Simulation summary

## Y2Bi2AsCl (#156)
vdW-DF-cx results
average DOS within approximately ±0.4 eV of the Fermi level: 0.665 states/eV per atom